Calculated properties

crystal & symmetry & case & functional & hole conductivity effective mass (directional harmonic mean) [m_0] & largest local spin magnetic moment μ_spin [μ_B] \\
\hline
CrOCl & Pmmn & sheet, 2 layers & DFT (r2SCAN) & 0.856 & 2.909 \\